Computed values

Within GGA-PBEsol, a substitutional Pt impurity at the Rh site in HfRh4Zn2Al [P4/mmm] (substitution level 1/16) is found to have a substitution energy of -0.21 eV. EuFe2Si2 [I4/mmm] was studied in GGA-PBEsol (remark: doubtful), where its density of states within about 0.4 eV of the Fermi level equals 1.875 states/eV per atom, its spin polarisation near the Fermi level equals 68.12 % and its largest spin moment on one atom equals 6.593 μB.